First-principles data

compound, case, theory, remark, result
amorphous HfO2 with 6.7 F per nm², "N atom (bonded to 2 C and Hf) of intact adsorbed HfCp(NMe2)3, coverage 0.84 per nm²", PBEsol ΔSCF on r2SCAN+rVV10 geometries, "its lab check passed, but had no case like this; one small patch, and a learned potential made the glass; the surface is metastable, as it has a lower form", "E_B(N 1s) (adsorbate-free surface E_vac = 0, calibrated to one experimental line) 403.82 eV"
4H-silicon carbide, "vanadium substitutional on Si adjacent to a Si-on-C antisite, 4H polytype, charge 0, spin 1/2, on the quasi-cubic site of C and the quasi-cubic site of Si, about C1 symmetry, nucleus: V with 4 C at 1.90 to 2.40 Å and 2 Si at 2.28 to 2.61 Å, part of the defect and with the most spin", DD-PBE0 on HSE06 geometries, -, site spin magnetisation (Voronoi-cell integration) 0.903 electrons